With MACE-MPA-0+D3(BJ) (machine-learned potential), we obtain for SrGa4O7 in C2/c, #15 (+1.6% uniaxial strain parallel to [001]) (remark: without LO-TO splitting) a highest phonon wavenumber at q = 0 (without LO–TO splitting) of 765 1/cm. With SevenNet-l3i5 (machine-learned potential), we obtain for Ti3Pt2PdZn2Al in Amm2, #38 a Hill-averaged shear modulus G_H of 37.39 GPa, a Hill Young's modulus E_H of 103.3 GPa, a ν_VRH of 0.381, a polycrystalline longitudinal elastic wave velocity v_l of 4.514 km/s, a transverse sound velocity v_t of the polycrystalline aggregate of 1.978 km/s and a Debye temperature Θ_D from the average sound velocity of 267.2 K.